DFT results

Within LAK with a full core hole on r2SCAN geometries, an O atom (neighbours Ga at 1.82 Å (which has 4 O), In at 2.10 Å (4 O), In at 2.23 Å (5 O); 3.16 Å from the defect) at an O vacancy (charge +2; the missing O was bonded to 1 In and 2 Zn; nearest metals In at 2.3 Å, Zn at 2.5 Å, Zn at 2.8 Å, Ga at 3.2 Å and Ga at 3.4 Å) in a-InGaZnO$_4$ (low density, 4.75 g/cc) (broadening width 1 eV, energies corrected to reproduce the experimental peak in ZnO) (remark: not checked against measurements; a learned potential made the glass) is found to have a peak cross-section of the O K-edge absorption (1st of 6 peaks) of 0.30 Mb, a peak cross-section of the O K-edge absorption (2nd of 6 peaks) of 0.70 Mb, a peak cross-section of the O K-edge absorption (3rd of 6 peaks) of 0.77 Mb, a peak cross-section of the O K-edge absorption (4th of 6 peaks) of 0.81 Mb, a peak cross-section of the O K-edge absorption (5th of 6 peaks) of 0.50 Mb and a peak cross-section of the O K-edge absorption (6th of 6 peaks) of 0.43 Mb.